First-principles data

Crystal, System, Theory, Remark, Result
Si–Si scission by aqueous N(CH₃)₄⁺/OH⁻ in SiHF₂-SiH₃ (Si cluster model), "3 further explicit waters, etchant at 1 mol/L, its parts already together, associative path", ωB97M-V/C-PCM//B3LYP-D4, this method missed its lab check, "Gibbs free energy of the intermediate (adduct) relative to the separated reactants at 25 °C -72.3 kJ/mol; G(TS2) − G(separated reactants) for Si–Si cleavage with H transfer at 25 °C -24.4 kJ/mol; G_rel of the product complex (25 °C, reference: infinitely separated reactants) -186.1 kJ/mol"
hydrolytic cleavage of the Si-C bond in aqueous SiF₃-CH₃ (a cluster representing a low-k OSG dielectric), "1 further explicit water, in pure water, associative path", PBE0-D3(BJ)/SMD//B3LYP-D4, this method missed its lab check, "Gibbs free energy of the intermediate (adduct) relative to the separated reactants at 25 °C 33.2 kJ/mol; TS2 free energy relative to the reactants at infinite separation (Si-C breaking, transfer of 2 H, T = 25 °C) 157.9 kJ/mol"